With PET-OMat-S (machine-learned potential), we obtain for Co2AgSn4 (space group R-3m) a lowest optical phonon at the zone centre (negative if imaginary) of 65.27 cm⁻¹.